A free-standing 1.23 nm thick (11-20) film of Cu2Al3 (space group P-3m1) (6 atomic layers, 300 K, current along [1-100]) was studied in r²SCAN (remark: not checked against measurements), where its ballistic conductance per width equals 7.30 G₀/nm, its ballistic conductance per cross-sectional area equals 0.460 ×10¹⁵ S/m², its ratio to the bulk's ballistic conductance per area equals 0.825 and its ratio to the bulk's conductivity (at the same constant relaxation time) equals 0.598.
A freestanding 0.62-nm-thick (010)-oriented thin film of orthorhombic TiSi₂ (space group Fddd, No. 70) (shortest axis: a, longest axis: c, atomic layers: 9, termination: Si on both faces (cut 0.72 Å above the next Ti layer), top-face adsorbate: ordered O, coverage: 4.9 atoms/nm², temperature: 300 K, transport direction: [100]) was studied in PBEsol on rescaled r2SCAN geometries (remark: not checked against measurements; very sensitive to the Fermi level), where its ballistic conductance per width (Fermi level shifted by -0.2 eV) equals 2.45 G₀/nm, its ballistic conductance per width (Fermi level shifted by -0.1 eV) equals 1.77 G₀/nm, its ballistic conductance per width (Fermi level shifted by +0.1 eV) equals 3.05 G₀/nm and its ballistic conductance per width (Fermi level shifted by +0.2 eV) equals 3.22 G₀/nm.